First-principles data

GGA-PBEsol gives Nb3Au (space group Pm-3n) an average DOS within approximately ±0.2 eV of the Fermi level of 1.389 states/eV per atom.

TPSS predicts that cubic Laves phase Au2Na has an average DOS within approximately ±0.2 eV of the Fermi level of 0.229 states/eV per atom.

PBE+D3(BJ) gives beryllium (space group P63/mmc) (uniaxially strained by +1.2% along [0001]) an average DOS within approximately ±0.2 eV of the Fermi level of 0.048 states/eV per atom.

revPBE+D3(BJ) gives B2AlNP2 (space group Imm2) an average DOS within approximately ±0.2 eV of the Fermi level of 0.120 states/eV per atom.

GGA-PBEsol gives Y3PbC (space group Pm-3m) an average DOS within approximately ±0.2 eV of the Fermi level of 0.444 states/eV per atom, a Hill shear modulus of 63.92 GPa, a Young's modulus (Voigt–Reuss–Hill average) of 153.3 GPa, an elastic tensor component C11 of 185.3 GPa, an elastic tensor component C12 of 34.68 GPa and an elastic tensor component C44 of 57.30 GPa.

GGA-PBEsol predicts that NbMoN (space group P3m1) has an average DOS within approximately ±0.2 eV of the Fermi level of 0.617 states/eV per atom, a mean Fermi speed of 5.476 10⁵ m/s, a Hill shear modulus of 97.35 GPa, a Young's modulus (Voigt–Reuss–Hill average) of 259.0 GPa, an elastic tensor component C11 of 377.4 GPa and an elastic tensor component C12 of 117.6 GPa.

PBE+SOC predicts that palladium (at p = 8 GPa) has an average DOS within approximately ±0.2 eV of the Fermi level of 1.995 states/eV per atom and a mean Fermi speed of 2.924 10⁵ m/s.

GGA-PBE gives Ti2AlN (space group P63/mmc) (+2.4% biaxial strain in the (0001) plane) an average DOS within approximately ±0.2 eV of the Fermi level of 0.485 states/eV per atom.

r2SCAN+rVV10 gives WVN2 (space group P-6m2) an average DOS within approximately ±0.2 eV of the Fermi level of 0.468 states/eV per atom and a mean Fermi speed of 4.587 10⁵ m/s.

GGA-PBEsol predicts that alpha-diplatinum silicide has an average DOS within approximately ±0.2 eV of the Fermi level of 0.248 states/eV per atom, a mean Fermi speed of 10.52 10⁵ m/s, a Drude plasma energy ħω_p averaged over directions of 7.226 eV, a Drude ħω_p (ab-plane component) of 6.030 eV, a ħω_p,c of 9.161 eV and a ρ × λ (directional average) of 10.92 10⁻¹⁶ Ω m².

r²SCAN predicts that chalcopyrite CuTlTe2 has an average DOS within approximately ±0.2 eV of the Fermi level of 0.078 states/eV per atom.

PBE+D3 gives hexagonal close-packed elemental silver an average DOS within approximately ±0.2 eV of the Fermi level of 0.277 states/eV per atom, a mean Fermi speed of 13.05 10⁵ m/s, a Drude plasma energy ħω_p averaged over directions of 9.098 eV, a Drude ħω_p (ab-plane component) of 9.120 eV, a ħω_p,c of 9.055 eV and a ρ × λ (directional average) of 8.310 10⁻¹⁶ Ω m². In the lab, Ag (Fm-3m) shows a plasma energy of 9.1 eV (Drude model parameter) and a plasma energy of 9.02 eV (Drude fit to optical data).

PBE+rVV10L gives hexagonal close-packed magnesium metal (+3% biaxial strain parallel to (10-10)) an average DOS within approximately ±0.2 eV of the Fermi level of 0.421 states/eV per atom, a Drude plasma energy ħω_p averaged over directions of 7.811 eV, a ρ × λ (directional average) of 9.634 10⁻¹⁶ Ω m² and an average in-plane stress (tensile positive) of 1.433 GPa.

r²SCAN predicts that NaAlGa (space group P4/nmm) (lattice parameters set to NaAlSi values) has an average DOS within approximately ±0.2 eV of the Fermi level of 0.376 states/eV per atom.

WC predicts that TaMo2 (space group I4/mmm) has an average DOS within approximately ±0.2 eV of the Fermi level of 0.423 states/eV per atom and a mean Fermi speed of 8.111 10⁵ m/s.

GGA-PBE gives AlZrC2 (space group R-3m) (lattice parameters set to HfZrC2 values) an average DOS within approximately ±0.2 eV of the Fermi level of 0.575 states/eV per atom and a mean Fermi speed of 4.364 10⁵ m/s.